Simulation summary

Crystal  Symmetry  System  Functional  Result
CsRbTe2  Pmc21  -2% biaxial strain in the (001) plane  r2SCAN meta-GGA  total energy per atom referenced to zero strain 2.686 meV atom⁻¹; average of the two in-plane principal stresses (tension taken as positive) -0.525 GPa
cubic Li3N  Pm-3m  -2% uniaxial strain along [001]  DFT (PBEsol)  total energy per atom referenced to zero strain 2.155 meV atom⁻¹; uniaxial stress (tension positive) -2.440 GPa
CaWO4  P2/c  -1.6% biaxial strain in the (100) plane  PET-MAD-S 1.6 (machine-learned potential)  total energy per atom referenced to zero strain 4.030 meV atom⁻¹; average of the two in-plane principal stresses (tension taken as positive) -3.205 GPa
Ti3InN  Pm-3m  +4.5% uniaxial strain along [001], other dimensions held  r2SCAN meta-GGA  total energy per atom referenced to zero strain 8.081 meV atom⁻¹; uniaxial stress (tension positive) 4.796 GPa
trigonal C4Si3Ti  P3m1  +2.4% uniaxial strain along [1-100]  PET-OMat-S (machine-learned potential)  total energy per atom referenced to zero strain 7.187 meV atom⁻¹; uniaxial stress (tension positive) 8.493 GPa
FeSi-type CoSi  -  +2.4% uniaxial strain along [110], other dimensions held  DFT (PBEsol)  total energy per atom referenced to zero strain 7.356 meV atom⁻¹; uniaxial stress (tension positive) 9.011 GPa
wurtzite ZnO  P63mc  -0.5% uniaxial strain along [1-100]  PET-OMAD-S+D3(BJ) (machine-learned potential)  total energy per atom referenced to zero strain 0.101 meV atom⁻¹; uniaxial stress (tension positive) -0.538 GPa
rhombohedral Ba2CaO3S3Zn3  R3  -4.5% biaxial strain in the (0001) plane  r2SCAN meta-GGA  total energy per atom referenced to zero strain 34.95 meV atom⁻¹; average of the two in-plane principal stresses (tension taken as positive) -6.548 GPa
Li2GeSe2Te  Imm2  +1.5% biaxial strain in the (001) plane  r2SCAN meta-GGA  total energy per atom referenced to zero strain 1.607 meV atom⁻¹; average of the two in-plane principal stresses (tension taken as positive) 0.657 GPa
AcHgO6I  P312  +1% biaxial strain in the (10-10) plane  PET-MAD-S 1.6+D3(BJ) (machine-learned potential)  total energy per atom referenced to zero strain 1.101 meV atom⁻¹; average of the two in-plane principal stresses (tension taken as positive) 1.069 GPa
tetragonal BiTiZn  I4/mmm  +1.8% shear strain between [110] and [001]  PET-OMat-S (machine-learned potential)  total energy per atom referenced to zero strain 0.475 meV atom⁻¹; shear stress component 0.484 GPa
tetragonal SnSr4Te5  I4/mmm  +1.5% uniaxial strain along [001], other dimensions held  DFT (PBEsol)  total energy per atom referenced to zero strain 2.106 meV atom⁻¹; uniaxial stress (tension positive) 1.238 GPa
rhombohedral H2HfSe  R3m  -2.25% biaxial strain in the (0001) plane, other dimensions held  MACE-MPA-0 (machine-learned potential)  total energy per atom referenced to zero strain 9.044 meV atom⁻¹; average of the two in-plane principal stresses (tension taken as positive) -5.545 GPa
w-BN  P6_3mc  -3% uniaxial strain along [11-20]  DFT (PBEsol)  total energy per atom referenced to zero strain 16.57 meV atom⁻¹; uniaxial stress (tension positive) -30.41 GPa
rhombohedral Br6K2LaRb  R3  -1% biaxial strain in the (0001) plane  DFT (PBEsol)  total energy per atom referenced to zero strain 0.469 meV atom⁻¹; average of the two in-plane principal stresses (tension taken as positive) -0.183 GPa
cubic O2Zn  Pa-3  -3% biaxial strain in the (001) plane  r2SCAN meta-GGA  total energy per atom referenced to zero strain 16.25 meV atom⁻¹; average of the two in-plane principal stresses (tension taken as positive) -9.504 GPa
wurtzite TeZn  P6_3mc  +1.2% shear strain between [11-20] and [0001]  WC  total energy per atom referenced to zero strain 0.244 meV atom⁻¹; shear stress component 0.235 GPa
orthorhombic AlNbO4  Pnc2  +2.4% uniaxial strain along [100]  DFT (PBEsol)  total energy per atom referenced to zero strain 5.455 meV atom⁻¹; uniaxial stress (tension positive) 7.255 GPa
cubic AlSb  -  +1.5% biaxial strain in the (110) plane  r2SCAN meta-GGA  total energy per atom referenced to zero strain 4.781 meV atom⁻¹; average of the two in-plane principal stresses (tension taken as positive) 1.708 GPa
tetragonal NbRuTa2  P4/mmm  -2.25% biaxial strain in the (100) plane, other dimensions held  PET-OMAD-S (machine-learned potential)  total energy per atom referenced to zero strain 25.62 meV atom⁻¹; average of the two in-plane principal stresses (tension taken as positive) -11.82 GPa
8H-SZn  -  -3.6% biaxial strain in the (10-10) plane, other dimensions held  MACE-MPA-0 (machine-learned potential)  total energy per atom referenced to zero strain 29.34 meV atom⁻¹; average of the two in-plane principal stresses (tension taken as positive) -7.051 GPa
3R-MoSe2  R3m  -3% uniaxial strain along [11-20]  rVV10  total energy per atom referenced to zero strain 9.607 meV atom⁻¹; uniaxial stress (tension positive) -4.980 GPa
Na2LiTaS4  P-42m  -1% uniaxial strain along [100]  PET-OMat-S+D3(BJ) (machine-learned potential)  total energy per atom referenced to zero strain 0.278 meV atom⁻¹; uniaxial stress (tension positive) -0.273 GPa
trigonal Br6IrLiRb2  P-3m1  -1.2% biaxial strain in the (11-20) plane  r²SCAN+SOC  total energy per atom referenced to zero strain 0.781 meV atom⁻¹; average of the two in-plane principal stresses (tension taken as positive) -0.350 GPa